DFT results

r2SCAN+rVV10 run on β-ZrF4(100) with one added ZrF4 unit, ligand transfer F* + Hacac → acac* + HF, which hands acac to the added Zr atom (originally bonded to 6 F), 1.54 nm² cell (remark: the saddle may be that of another motion) finished: O-Zr separation at the saddle point (bond formed in the reaction) = 2.07 Å, H-F separation at the saddle point (bond formed in the reaction) = 0.93 Å, H-O separation at the saddle point (bond broken in the reaction) = 2.35 Å, F-Zr separation at the saddle point (bond broken in the reaction) = 2.43 Å, lower bound on the imaginary frequency of the transition state = 334 cm^-1